triclinic V₂Ca₂O₇ (space group P1̄, no. 2) by r2SCAN+rVV10 => volumetric mass density 3.45 g/cm^3, energy relative to competing phases -43 meV atom⁻¹, atomization energy per atom 6.17 eV atom⁻¹
tetragonal InTlTeO₆ (space group P4₂nm, no. 102) by r2SCAN+rVV10 => calculated VBM–CBM gap 0.57 eV
VW8O25 (space group P-1) by DFT (r2SCAN) => energy relative to competing phases 19 meV atom⁻¹, DOS at the Fermi level 0.13 per eV per atom
defect chalcopyrite Ga₂CdSe₄ by r2SCAN+rVV10 => volumetric mass density 5.28 g/cm^3, energy relative to competing phases -18 meV atom⁻¹, atomization energy per atom 3.33 eV atom⁻¹ [observed: density = 5.32 g/cm³ (defect chalcopyrite)]
tetragonal CoFe₃Sc₄ (space group P4/nmm, no. 129) by DFT (r2SCAN) => volumetric mass density 5.00 g/cm^3, energy relative to competing phases 192 meV atom⁻¹, atomization energy per atom 4.35 eV atom⁻¹, DOS at the Fermi level 0.44 per eV per atom
tetragonal SnW₁₃V₃As (space group P4mm, no. 99) by DFT (r2SCAN) (remark: the magnetic order is undecided) => maximum local moment m_max 1.54 μ_B, J_s 0.00 T, absolute spin polarisation at the Fermi level 0.00 %, E(lowest non-FM order) − E(FM) -1 meV per magnetic atom
rhombohedral GeSe (space group R3̄m, no. 166) by G₀W₀@r2SCAN (with r2SCAN's spin-orbit coupling added) => minimum vertical band gap from one-shot GW with spin-orbit coupling 0.64 eV, calculated difference between the direct and fundamental band gaps (G0W0+SOC) 0.15 eV
orthorhombic Zr₄Si₄As₂SeS (space group Amm2, no. 38) by DFT (r2SCAN) => volumetric mass density 5.70 g/cm^3, energy relative to competing phases 147 meV atom⁻¹, atomization energy per atom 5.33 eV atom⁻¹, DOS at the Fermi level 0.29 per eV per atom